Simulation summary

compound  symmetry  case  method  remark  result  experiment
BSe  -  two-dimensional structure, bilayer, 180° twist, Se above a hollow site  LDA  -  electron affinity χ 3.3 eV  -
LiNbO3-type MgTiO3  R3c  -  SevenNet-l3i5 (machine-learned potential)  -  ΔEf -2.9 eV/atom  MgTiO3 (geikielite, rhombohedral, R-3): formation enthalpy -1573 kJ/mol (298 K)
tetragonal MgCdAt4  I-4  (1,1) superlattice  HSE06  doubtful  average volume per atom 49 Å3/atom  -
HfZrTiAlN  Amm2  1 + 1 superlattice  HSE06  -  computed band gap 0.0 eV  -
OsN2  Pnnm  -  PET-OMat-S (machine-learned potential)  -  ΔEf 0.5 eV/atom  -
tetragonal YCoFeSiGe  P-4m2  (1,1) superlattice  r²SCAN  -  ρ 6.695 g/cm³; average nearest-neighbor distance 2.425 Å; lattice parameter a 3.943 Å; unit-cell parameter c 9.712 Å; average distance between Ge and its 5 nearest neighbours 2.364 Å; average distance between Si and its 5 nearest neighbours 2.311 Å  -
rhombohedral Hf4Ga2BC  R3m  (2,2) superlattice  r²SCAN  -  ΔEf -0.6 eV/atom  -
tetragonal MoPdCo2Ge2  P4mm  -  AM05  doubtful: it includes the strain energy of another functional's geometry  ΔEf -0.2 eV/atom  -
rhombohedral Zn2Cd2SeTe3  R3m  (2,2) superlattice  HLE17  -  electron effective mass 0.14 mₑ  -
orthorhombic CaLaCu2Si2Ge2  Amm2  (1,1) superlattice  r²SCAN  -  average distance between Ge and its 3 nearest neighbours 2.444 Å  -
rhombohedral Sc4Os3Ru3Co2  R-3m  (1,1) superlattice  MACE-MPA-0 (machine-learned potential)  -  K0 199 GPa  -
fluorite-type CuAl2  -  -  MS2  -  density of states within about 0.4 eV of the Fermi energy 0.276 states/eV per atom  -
monoclinic KInSb  C2/m  -  PET-OMAD-S (machine-learned potential)  -  K0 21 GPa  -
tetragonal VCuAl  P4/nmm  -  WC  -  density of states within about 0.4 eV of the Fermi energy 0.588 states/eV per atom  -
Li2MnCl4  Cmmm  -  SevenNet-l3i5 (machine-learned potential)  -  K0 23 GPa  -
CoN  F-43m  -  r²SCAN  -  density of states within about 0.4 eV of the Fermi energy 0.716 states/eV per atom  -